First-principles data

* reaction Ru(cymene)(tmm)* → Ru(tmm)* + cymene* on Ru(0001) precovered with 3.8 NH per nm², 1.59 nm² cell, cymene: p-cymene, tmm: trimethylenemethane: r2SCAN+rVV10//rev-vdW-DF2 (remark: the same calculation in rev-vdW-DF2 missed its lab check on clean surfaces' barriers; the path may rise further; any barrier to entering the layer is left out; only an estimate, as no saddle converged) TS energy vs. gas-phase reactant -0.20 eV
* HCHO* → CH2* + O*, Rh(111), 2.5 Me-amd nm⁻² precoverage, 1.57 nm² cell, Me-amd: N,N'-dimethylacetamidinate: r2SCAN+rVV10//rev-vdW-DF2 (remark: the same calculation in rev-vdW-DF2 missed its lab check on clean surfaces' barriers; any barrier to entering the layer is left out; the slab's lower magnetic state isn't used) TS energy vs. gas-phase reactant -0.28 eV
* CH3CH2OH(ads) → CH2CH2OH(ads) + H(ads) on Ir(111) at a PF3 precoverage of 2.9 nm⁻², simulation cell of 1.03 nm² in the surface plane: optB88-vdW//rev-vdW-DF2 (remark: the same calculation in rev-vdW-DF2 missed its lab check on clean surfaces' barriers; any barrier to entering the layer is left out) TS energy vs. gas-phase reactant -0.19 eV
* reaction Mo(CH2CHCH2)Cp(CO)2* → Mo(CH2CCH2)Cp(CO)2* + H* on Mo(321) precovered with 10.8 H per nm², simulation cell of 1.67 nm² in the surface plane: r2SCAN+rVV10//rev-vdW-DF2 (remark: the same calculation in rev-vdW-DF2 missed its lab check on clean surfaces' barriers; the barrier may be too low, as DFT didn't follow the whole path) TS energy vs. gas-phase reactant -3.32 eV
* reaction Ni(CH2CHCH2)(Cp)* → Ni(cyclo[CCHCHCHCH])(CH2CHCH2)* + H* on Al/Ni-terminated NiAl(110) precovered with 2.1 CH3CH(CH2)CH3 per nm², simulation cell of 0.94 nm² in the surface plane: RPBE//rev-vdW-DF2 TS energy vs. gas-phase reactant 2.12 eV, TS energy shift, covered minus clean surface, gas-referenced 0.62 eV
* AlCl3(ads) → AlCl2(ads) + Cl(ads) on Al-terminated RuAl(100), acac-precovered at 2.5 nm⁻², 1.61 nm² cell, acac: acetylacetonate: r2SCAN+rVV10//rev-vdW-DF2 (remark: the same calculation in rev-vdW-DF2 missed its lab check on clean surfaces' barriers; the saddle has no imaginary mode on a rigid slab; any barrier to entering the layer is left out) TS energy vs. gas-phase reactant -2.22 eV
* reaction Pt(CH3)2(CO)2* → Pt(CH3)2(CO)* + CO* on Si-terminated PtSi(011) (axes b < a < c) precovered with 3.8 CH3 per nm², simulation cell of 1.58 nm² in the surface plane: RPBE//rev-vdW-DF2 TS energy vs. gas-phase reactant 0.24 eV, TS energy shift, covered minus clean surface, gas-referenced -0.18 eV
* cleavage of Si3H8* into SiH3SiH2SiH2* and H* on CoSi(100) with Co/Si termination and 1.9 preadsorbed Cp per nm², simulation cell of 1.56 nm² in the surface plane: RPBE//rev-vdW-DF2 TS energy vs. gas-phase reactant -1.09 eV